Computed values

r2SCAN+rVV10 predicts that La$_3$Te$_5$ in P6$_3$/mcm, #193 has a principal component of the electric field gradient at the lanthanum site of 2.77 ×10²¹ V/m², a η of the EFG at La of 0.47, a modulus of the lanthanum nuclear quadrupole coupling e²Qq/h of 13.8 MHz and a position of the highest-frequency peak in the lanthanum NQR spectrum of 2.89 MHz.
DFT-r2SCAN predicts that Ir$_5$Rh in Cmmm, #65 has an average volume of rhodium atoms by Bader partitioning of 12.8 Å3 and an average volume of iridium atoms by Bader partitioning of 14.4 Å3.
r2SCAN+U+rVV10 predicts that Ti2IBr2Cl in Pmn21 has a magnitude of the Ti spin magnetic moment with spin-orbit coupling of 1.56 μ_B.
DFT-r2SCAN predicts that NiHf$_3$Ge$_3$ in C2/m, #12 has a Ge 4p orbital occupancy per atom of 3.0 and a band center ε_4p − E$_F$ of occupied Ge states of -3.95 eV.
r2SCAN+U predicts that RhFe$_2$Sr$_3$O$_9$ in P4/mmm, #123 has a ΔE$_f$ of -2.1 eV/atom.
DFT-r2SCAN gives AgInS2 in R3m an effective mass of electrons of 0.14 mₑ.
r2SCAN with spin–orbit coupling gives MgCsH$_3$ in R$\bar{3}$m, #166 a SOC-induced valence-band spin splitting of 0.00 meV, a linear spin-splitting coefficient for holes of 0.00 eV Å, a conduction band spin-splitting energy of 0.00 meV and a SOC-induced spin-splitting parameter α (conduction band) of 0.00 eV Å.
DFT-r2SCAN predicts that RhZrHf in I4mm, #107 has an absorptive part of the interband relative permittivity at 3 eV of 16 and an absorptive part of the interband relative permittivity at 5 eV of 9.3.